Computed values

formula & space group & case & theory & out-of-plane displacement of outer oxygen atoms (positive away from the slab centre) [angstrom] \\
\hline
C14H8N2O6U & P-1 & (01-2) surface, ending in O over H & r2SCAN+rVV10 & 0.01 \\